Relaxed structures from a DFT study of interstitial Na at the perfect basal screw dislocation in ZnO (P63mc)

They can include metastable forms and reference structures, such as a clean host or a free molecule. Learned potentials proposed many of the starting structures, and made any amorphous part.

The defect in the dipole's cell (NaO288Zn288, charge +1), relaxed in r2SCAN:
577
Lattice="16.8602 -15.5683 1.6174 16.7856 15.5684 -1.618 0 0 12.941" pbc="T T T"
O 23.575 7.467 -0.68
Zn 10.503 8.059 -0.643
O 12.367 7.46 -0.464
Zn 21.719 8.115 -0.483
O 21.721 10.089 -0.47
Zn 12.38 10.672 -0.473
O 21.718 4.893 -0.383
Zn 12.371 5.485 -0.394
O 17.977 7.489 -0.387
Zn 16.107 8.102 -0.38
O 16.11 10.076 -0.384
Zn 17.978 10.706 -0.38
O 16.113 4.878 -0.302
Zn 17.973 5.52 -0.297
O 17.974 12.68 -0.301
Zn 16.106 13.293 -0.292
O 12.342 2.278 -0.185
Zn 21.701 2.933 -0.195
O 17.965 2.284 -0.129
Zn 16.093 2.909 -0.124
O 16.134 -0.312 0.136
Zn 17.987 0.323 0.144
O 21.744 -0.294 0.243
Zn 12.381 0.316 0.195
O 3.931 2.299 0.205
Zn 30.106 2.905 0.185
O 18.014 -2.897 0.3
Zn 16.128 -2.285 0.297
O 12.383 -2.908 0.382
O 10.537 -0.298 0.413
Zn 23.648 0.425 0.433
O 26.301 2.233 0.366
O 23.592 -2.828 0.538
Zn 7.715 2.87 0.456
Zn 23.622 -4.839 0.644
Zn 10.527 -2.263 0.582
Zn 21.635 -2.35 0.597
O 7.715 4.851 0.582
Zn 26.373 5.485 0.612
O 10.521 -5.499 0.677
Zn 24.512 8.103 0.939
O 27.377 -5.529 0.967
Zn 6.795 -4.846 0.964
O 6.79 -2.868 1.009
O 24.532 4.854 1.028
Zn 9.551 5.471 1.009
O 9.543 7.454 0.97
Zn 27.412 -2.271 1.081
O 20.778 7.491 1.133
O 13.311 10.06 1.145
Zn 20.781 10.711 1.149
O 29.249 -2.922 1.248
Zn 4.928 -2.261 1.223
O 27.364 -0.311 1.214
Zn 24.547 2.897 1.159
O 13.311 4.871 1.224
Zn 20.776 5.523 1.236
O 15.173 7.474 1.237
Zn 13.305 8.085 1.154
Zn 18.911 8.114 1.232
O 18.915 10.086 1.236
Zn 15.176 10.692 1.236
Zn 6.781 0.36 1.289
O 9.488 2.252 1.252
O 18.913 4.893 1.318
Zn 15.174 5.5 1.317
O 15.173 12.666 1.326
Zn 18.909 13.304 1.319
O 4.937 -0.286 1.433
Zn 29.216 0.314 1.427
O 20.75 2.295 1.417
Zn 13.29 2.903 1.436
O 32.961 -0.302 1.49
Zn 1.183 0.325 1.494
O 15.157 2.281 1.492
Zn 18.888 2.928 1.49
O 15.183 -13.285 1.745
Zn 18.931 -12.648 1.751
O 13.33 -0.31 1.817
O 18.941 -0.308 1.759
Zn 15.187 0.313 1.75
Zn 20.79 0.36 1.835
O 29.155 2.27 1.804
Zn 4.877 2.922 1.825
O 18.942 -10.671 1.916
Zn 15.194 -10.07 1.921
O 15.189 -2.905 1.912
O 13.328 -10.698 2.016
Zn 20.808 -10.053 1.998
O 15.187 -8.095 1.997
Zn 18.925 -7.486 2.003
O 18.92 -5.506 2.003
Zn 15.186 -4.881 2.003
Zn 13.317 -2.281 1.996
Zn 18.871 -2.272 1.951
O 24.62 -0.287 2.022
Zn 9.547 0.337 2.019
O 6.709 2.263 2.049
Zn 27.306 2.892 1.983
O 20.806 -8.071 2.094
Zn 13.318 -7.477 2.086
O 13.323 -5.503 2.1
Zn 20.787 -4.941 2.12
O 20.727 -2.95 2.13
O 9.57 -2.886 2.201
Zn 24.562 -2.261 2.204
O 27.318 4.849 2.229
Zn 6.764 5.474 2.207
O 9.577 -8.111 2.27
Zn 24.558 -7.472 2.291
O 24.557 -5.481 2.255
Zn 9.582 -4.861 2.291
O 7.729 -5.49 2.582
Zn 26.42 -4.879 2.566
O 26.39 -2.897 2.649
Zn 7.741 -2.24 2.633
O 10.511 4.857 2.624
Zn 23.581 5.494 2.645
O 23.576 7.465 2.555
Zn 10.495 8.082 2.582
O 3.99 -2.882 2.839
Zn 26.386 0.329 2.846
O 23.525 2.238 2.785
Zn 12.367 5.492 2.84
O 12.357 7.468 2.77
O 17.977 7.485 2.849
Zn 21.72 8.112 2.752
O 21.722 10.086 2.765
Zn 12.365 10.679 2.757
Zn 30.171 -2.283 2.872
O 7.791 -0.266 2.866
Zn 10.486 2.894 2.872
O 16.112 4.879 2.934
O 21.717 4.891 2.852
Zn 17.974 5.515 2.939
Zn 16.107 8.101 2.856
O 16.112 10.075 2.852
Zn 17.978 10.705 2.856
O 17.973 12.68 2.935
Zn 16.106 13.294 2.945
O 30.157 -0.312 3.042
Zn 21.7 2.927 3.032
O 2.126 -0.291 3.111
Zn 3.991 0.343 3.059
Zn 32.022 0.316 3.11
O 12.342 2.277 3.051
O 17.961 2.285 3.106
Zn 16.092 2.91 3.111
O 17.992 -13.275 3.367
Zn 16.125 -12.662 3.363
O 16.131 -0.308 3.371
O 21.758 -0.307 3.439
Zn 12.38 0.316 3.43
Zn 17.99 0.324 3.375
O 3.932 2.297 3.442
Zn 30.105 2.902 3.422
O 16.13 -10.69 3.539
Zn 17.996 -10.07 3.535
Zn 16.095 -2.28 3.541
O 21.753 -10.67 3.614
Zn 12.39 -10.074 3.635
O 17.991 -8.093 3.622
Zn 16.119 -7.479 3.618
O 16.119 -5.503 3.624
Zn 17.982 -4.887 3.623
O 12.379 -2.909 3.614
O 17.961 -2.911 3.557
O 10.536 -0.3 3.647
Zn 23.602 0.351 3.588
O 26.305 2.237 3.6
O 12.377 -8.102 3.702
Zn 21.758 -7.496 3.72
O 21.766 -5.513 3.715
Zn 12.38 -4.882 3.715
Zn 21.748 -2.271 3.677
Zn 7.716 2.866 3.692
O 23.608 -2.887 3.831
Zn 10.523 -2.264 3.816
O 7.717 4.846 3.82
Zn 26.368 5.478 3.849
O 23.62 -8.109 3.908
Zn 10.515 -7.476 3.891
O 10.518 -5.501 3.912
Zn 23.622 -4.873 3.885
O 27.358 -5.505 4.178
Zn 6.796 -4.847 4.2
O 6.791 -2.869 4.245
Zn 9.554 5.472 4.241
O 9.551 7.455 4.201
Zn 24.513 8.101 4.175
Zn 27.357 -2.279 4.278
O 24.53 4.838 4.261
Zn 24.533 2.868 4.376
O 20.779 7.488 4.368
Zn 13.302 8.088 4.386
O 13.305 10.064 4.371
Zn 20.783 10.709 4.384
O 29.21 -2.914 4.474
Zn 4.93 -2.261 4.459
O 27.364 -0.315 4.451
Zn 6.781 0.359 4.526
O 9.489 2.249 4.488
O 13.309 4.873 4.457
Zn 20.777 5.52 4.47
O 15.17 7.475 4.472
Zn 18.913 8.111 4.467
O 18.917 10.084 4.471
Zn 15.172 10.692 4.468
O 20.755 2.281 4.648
O 18.915 4.887 4.554
Zn 15.173 5.501 4.552
O 15.161 12.668 4.557
Zn 18.913 13.304 4.552
O 4.938 -0.286 4.669
O 32.962 -0.301 4.726
Zn 1.183 0.326 4.732
Zn 29.212 0.31 4.663
O 15.156 2.283 4.729
Zn 13.289 2.906 4.671
Zn 18.894 2.921 4.722
O 15.183 -13.285 4.982
Zn 18.929 -12.657 4.987
O 18.946 -0.313 4.987
Zn 15.186 0.317 4.986
Zn 20.798 0.338 5.044
O 29.153 2.269 5.042
O 13.328 -0.309 5.053
Zn 4.878 2.921 5.064
O 18.938 -10.683 5.152
Zn 15.192 -10.074 5.158
Zn 20.804 -10.072 5.235
O 15.183 -8.099 5.234
Zn 18.932 -7.482 5.237
O 18.936 -5.502 5.234
Zn 15.175 -4.883 5.238
O 15.166 -2.909 5.153
O 20.781 -2.917 5.247
Zn 13.301 -2.279 5.235
Zn 18.915 -2.286 5.156
O 24.618 -0.295 5.224
Zn 27.303 2.891 5.218
O 13.326 -10.7 5.253
O 20.801 -8.095 5.331
Zn 13.315 -7.48 5.322
O 13.314 -5.506 5.336
Zn 20.802 -4.896 5.317
Zn 9.548 0.335 5.255
O 6.71 2.263 5.287
O 9.573 -2.886 5.439
Zn 24.573 -2.268 5.449
Zn 6.766 5.468 5.442
O 9.576 -8.116 5.506
Zn 24.561 -7.486 5.525
O 24.564 -5.499 5.5
Zn 9.583 -4.862 5.528
O 27.318 4.848 5.466
O 7.73 -5.491 5.817
Zn 26.421 -4.881 5.798
O 23.576 7.46 5.789
Zn 10.496 8.08 5.815
O 26.395 -2.901 5.893
Zn 7.743 -2.241 5.87
O 10.51 4.856 5.859
Zn 23.581 5.487 5.873
O 23.526 2.244 6.024
O 12.359 7.468 6.004
Zn 21.721 8.112 5.985
O 21.723 10.086 6
Zn 12.368 10.677 5.991
O 3.992 -2.883 6.074
Zn 30.156 -2.286 6.093
O 7.792 -0.267 6.102
Zn 26.38 0.323 6.076
Zn 10.486 2.893 6.107
O 21.716 4.884 6.088
Zn 12.367 5.492 6.075
O 17.978 7.482 6.083
Zn 16.109 8.1 6.088
O 16.113 10.074 6.081
Zn 17.979 10.706 6.088
O 16.113 4.877 6.168
Zn 17.976 5.512 6.172
O 17.975 12.68 6.166
Zn 16.11 13.296 6.169
O 2.128 -0.291 6.346
O 30.157 -0.315 6.276
Zn 3.991 0.345 6.295
Zn 32.02 0.316 6.345
O 12.342 2.277 6.287
O 17.965 2.281 6.34
Zn 16.096 2.908 6.346
Zn 21.695 2.919 6.264
O 17.992 -13.275 6.607
Zn 16.124 -12.663 6.601
O 16.135 -0.308 6.604
Zn 17.997 0.318 6.599
O 21.757 -0.308 6.669
Zn 12.38 0.316 6.668
O 3.932 2.299 6.68
Zn 30.103 2.903 6.658
O 16.129 -10.691 6.777
Zn 17.996 -10.072 6.768
Zn 17.978 -4.888 6.841
O 17.96 -2.912 6.757
Zn 16.095 -2.281 6.764
Zn 21.755 -2.281 6.811
Zn 23.599 0.352 6.772
O 26.307 2.231 6.838
O 21.752 -10.67 6.856
Zn 12.389 -10.075 6.871
O 12.378 -8.103 6.941
O 17.989 -8.095 6.852
Zn 16.118 -7.479 6.851
Zn 21.762 -7.505 6.938
O 16.116 -5.504 6.856
O 21.771 -5.521 6.917
O 12.38 -2.91 6.859
O 10.537 -0.299 6.884
Zn 7.715 2.869 6.931
Zn 12.38 -4.883 6.954
O 23.621 -8.115 7.145
Zn 10.515 -7.477 7.125
O 10.519 -5.502 7.149
Zn 23.623 -4.875 7.116
O 23.605 -2.887 7.082
Zn 10.524 -2.264 7.055
O 7.715 4.85 7.061
Zn 26.371 5.482 7.084
O 27.36 -5.506 7.412
Zn 6.797 -4.847 7.436
O 9.549 7.45 7.432
Zn 24.512 8.099 7.409
O 6.792 -2.869 7.481
Zn 27.363 -2.282 7.51
O 24.531 4.848 7.496
Zn 9.553 5.467 7.477
Zn 24.542 2.883 7.597
O 20.778 7.494 7.601
Zn 13.307 8.084 7.619
O 13.315 10.06 7.6
Zn 20.782 10.709 7.619
O 29.214 -2.915 7.71
Zn 4.93 -2.262 7.695
O 27.365 -0.318 7.684
O 9.489 2.252 7.725
O 13.311 4.871 7.691
Zn 20.775 5.528 7.699
O 15.174 7.473 7.706
Zn 18.911 8.114 7.7
O 18.915 10.087 7.706
Zn 15.18 10.691 7.7
Zn 6.781 0.361 7.762
O 18.917 4.883 7.789
Zn 15.175 5.5 7.785
O 15.181 12.666 7.785
Zn 18.91 13.304 7.787
O 4.938 -0.287 7.904
Zn 29.214 0.311 7.895
O 20.759 2.266 7.889
Zn 13.291 2.904 7.905
O 32.963 -0.3 7.96
Zn 1.185 0.329 7.966
O 15.158 2.281 7.963
Zn 18.897 2.915 7.955
O 15.181 -13.285 8.219
Zn 18.932 -12.647 8.224
O 18.947 -0.312 8.224
Zn 15.188 0.313 8.219
O 20.717 -2.979 8.344
O 13.331 -0.311 8.288
Zn 20.807 0.319 8.284
O 29.151 2.268 8.278
Zn 4.878 2.928 8.299
O 18.942 -10.67 8.39
Zn 15.193 -10.071 8.395
O 15.19 -2.906 8.396
Zn 18.866 -2.279 8.364
O 24.626 -0.281 8.436
O 13.327 -10.699 8.489
Zn 20.809 -10.053 8.473
O 15.187 -8.096 8.473
Zn 18.92 -7.496 8.471
O 18.907 -5.516 8.464
Zn 20.776 -4.974 8.504
Zn 15.185 -4.882 8.475
Zn 13.318 -2.281 8.473
Zn 9.548 0.337 8.491
O 6.709 2.265 8.523
Zn 27.301 2.89 8.457
O 20.806 -8.068 8.571
Zn 13.317 -7.478 8.558
O 13.323 -5.504 8.573
O 9.577 -8.114 8.743
O 24.565 -5.498 8.736
O 9.572 -2.887 8.677
Zn 24.577 -2.256 8.682
O 27.316 4.846 8.703
Zn 6.762 5.488 8.679
Zn 24.562 -7.487 8.757
Zn 9.582 -4.862 8.764
Zn 26.426 -4.882 9.031
O 23.576 7.461 9.026
Zn 10.504 8.063 9.043
O 7.73 -5.493 9.053
O 26.398 -2.897 9.139
Zn 7.743 -2.24 9.106
O 10.511 4.86 9.097
Zn 23.586 5.488 9.112
O 12.367 7.463 9.239
Zn 21.721 8.111 9.221
O 21.722 10.086 9.236
Zn 12.385 10.669 9.221
O 3.99 -2.883 9.309
Zn 30.183 -2.282 9.312
O 7.792 -0.266 9.337
Zn 26.396 0.322 9.308
O 23.525 2.299 9.26
Zn 10.487 2.896 9.343
O 21.713 4.907 9.322
Zn 12.371 5.487 9.311
O 17.978 7.485 9.317
Zn 16.108 8.101 9.324
O 16.111 10.075 9.319
Zn 17.978 10.706 9.324
O 16.114 4.878 9.403
Zn 17.976 5.516 9.402
O 17.975 12.68 9.403
Zn 16.108 13.295 9.409
O 30.158 -0.313 9.509
Zn 3.991 0.346 9.529
O 12.342 2.277 9.521
Zn 21.681 2.953 9.488
O 2.128 -0.291 9.58
Zn 32.023 0.318 9.579
O 17.966 2.284 9.577
Zn 16.094 2.91 9.58
O 17.993 -13.272 9.84
Zn 16.126 -12.659 9.835
O 16.134 -0.314 9.838
Zn 17.987 0.322 9.829
Zn 21.647 -2.492 9.885
O 21.761 -0.365 9.922
Zn 12.382 0.316 9.902
Zn 23.596 0.441 9.909
O 3.932 2.299 9.912
Zn 30.105 2.904 9.891
O 16.133 -10.687 10.012
Zn 17.999 -10.063 10.009
O 18.012 -2.899 10.02
Zn 16.126 -2.285 10.009
O 21.753 -10.662 10.091
Zn 12.388 -10.074 10.106
O 17.996 -8.085 10.101
Zn 16.123 -7.474 10.089
O 16.131 -5.496 10.095
Zn 17.993 -4.88 10.088
O 12.384 -2.908 10.092
O 10.538 -0.298 10.119
O 26.299 2.224 10.078
O 12.377 -8.102 10.176
Zn 21.755 -7.46 10.185
O 21.75 -5.455 10.161
Zn 12.382 -4.881 10.188
Zn 7.715 2.876 10.164
O 23.605 -2.878 10.317
Zn 10.528 -2.263 10.289
O 7.715 4.859 10.292
Zn 26.369 5.482 10.32
O 23.613 -8.088 10.383
Zn 10.515 -7.475 10.361
O 10.521 -5.5 10.384
Zn 23.634 -4.878 10.351
O 27.379 -5.523 10.631
Zn 24.512 8.103 10.644
Zn 6.796 -4.847 10.67
O 6.79 -2.869 10.716
Zn 27.44 -2.281 10.713
O 24.531 4.844 10.738
Zn 9.553 5.476 10.713
O 9.551 7.464 10.67
O 20.778 7.496 10.839
O 13.31 10.059 10.844
O 29.266 -2.925 10.933
Zn 4.929 -2.261 10.929
O 27.367 -0.325 10.92
Zn 24.543 2.879 10.872
O 13.313 4.869 10.928
Zn 20.775 5.53 10.944
O 15.174 7.473 10.942
Zn 13.306 8.083 10.858
Zn 18.91 8.115 10.936
O 18.914 10.087 10.941
Zn 15.177 10.691 10.939
Zn 20.781 10.71 10.853
Zn 6.781 0.363 10.995
O 9.488 2.254 10.959
O 18.913 4.897 11.025
Zn 15.176 5.5 11.021
O 15.177 12.665 11.027
Zn 18.909 13.303 11.023
O 4.938 -0.286 11.139
Zn 29.218 0.312 11.132
O 20.755 2.308 11.118
Zn 13.292 2.901 11.141
O 32.962 -0.301 11.195
Zn 1.184 0.328 11.2
O 15.16 2.279 11.197
Zn 18.88 2.937 11.194
O 15.183 -13.283 11.453
Zn 18.933 -12.647 11.458
O 13.333 -0.31 11.523
O 18.926 -0.306 11.46
Zn 15.191 0.312 11.455
Zn 20.729 0.401 11.51
O 29.154 2.268 11.511
Zn 4.877 2.928 11.532
O 18.947 -10.671 11.624
Zn 15.193 -10.068 11.629
O 15.194 -2.905 11.625
Zn 18.957 -2.278 11.629
Na 22.711 -1.346 11.639
O 13.328 -10.699 11.723
Zn 20.809 -10.044 11.707
O 15.187 -8.093 11.706
Zn 18.938 -7.459 11.709
O 18.956 -5.472 11.706
Zn 15.185 -4.88 11.71
O 20.874 -2.846 11.719
Zn 13.321 -2.28 11.706
O 24.615 -0.33 11.741
Zn 9.548 0.338 11.725
Zn 27.306 2.891 11.69
O 20.812 -8.059 11.805
Zn 13.317 -7.477 11.792
O 13.324 -5.503 11.807
Zn 20.816 -4.86 11.796
O 6.709 2.266 11.754
O 9.572 -2.885 11.909
Zn 24.828 -2.379 11.915
O 27.319 4.847 11.936
Zn 6.762 5.486 11.914
O 9.576 -8.114 11.977
Zn 24.561 -7.474 11.999
O 24.578 -5.474 11.977
Zn 9.583 -4.86 11.998
O 7.73 -5.49 12.288
Zn 26.472 -4.956 12.276
Zn 7.742 -2.239 12.339
O 10.51 4.862 12.33
Zn 23.582 5.497 12.347
O 26.559 -2.97 12.368
O 3.989 -2.883 12.544
Zn 26.379 0.323 12.543
O 23.529 2.244 12.513
Zn 30.175 -2.287 12.567
O 7.791 -0.265 12.571
Zn 10.486 2.897 12.577
O 30.157 -0.317 12.747
O 2.127 -0.291 12.815
Zn 3.99 0.345 12.763
Zn 32.022 0.315 12.815
O 17.993 -13.273 13.073
Zn 16.127 -12.659 13.069
O 16.134 -10.687 13.245
Zn 17.999 -10.061 13.238
O 21.753 -10.663 13.322
Zn 12.39 -10.073 13.34
O 17.997 -8.083 13.32
Zn 16.123 -7.472 13.322
O 16.133 -5.494 13.327
Zn 17.996 -4.878 13.323
O 12.378 -8.101 13.409
Zn 21.757 -7.458 13.422
O 21.756 -5.459 13.419
Zn 12.382 -4.881 13.422
O 23.613 -8.092 13.615
Zn 10.516 -7.474 13.595
